1. a-InGaZnO4 obtained at a quenching rate of 270 K ps⁻¹, In atom (bonded to 5 O and 1 H; to 6 O without the defect; 2.31 Å from the defect) at an O vacancy holding two H (charge 0; as two H on metals; the missing O was bonded to 2 In, 1 Ga and 1 Zn; nearest metals Ga at 1.8 Å, In at 2.2 Å, In at 2.3 Å, Zn at 2.3 Å and In at 3.6 Å): r2SCAN meta-GGA (remark: not checked against measurements; a learned potential made the glass; with the core hole its sign may differ) initial-state In 1s binding energy relative to the average for indium in the defect-free film 0.60 eV, In 1s BE shift (initial state only, same atom, defective minus pristine) 0.50 eV